Calculated properties

When the reaction Ta-O + H2S → Ta-SH + H-O of one molecule with one Ta-O bond in amorphous Ta2O5 (at one 2.01 Å bond picked for a low transition state, with the attacked Ta bonded to 5 O, and the leaving O to 3 Ta at angles of 100° and 141° to the bond, with the molecule beside it, before it reacts) is calculated with r2SCAN+rVV10 (remark: a learned potential made the glass), the attacked-Ta Bader charge is 2.89 e, the QTAIM charge of the leaving O atom is -1.27 e, the net atomic charge of the molecule's S from Bader analysis is 0.08 e and the Bader charge q(H) of the transferred atom is 0.03 e.
When the reaction Ta-N + H2 → Ta-H + H-N of one molecule with one Ta-N bond in amorphous phase of Ta3N5 (one representative 2.15 Å bond, the attacked tantalum having 6 N neighbours and the leaving N having 4 Ta neighbours at 77°, 103° and 163° from the bond, before exposure to the molecule) is calculated with r2SCAN+rVV10 (remark: a learned potential made the glass), the attacked-Ta Bader charge is 2.56 e and the QTAIM charge of the leaving N atom is -1.60 e.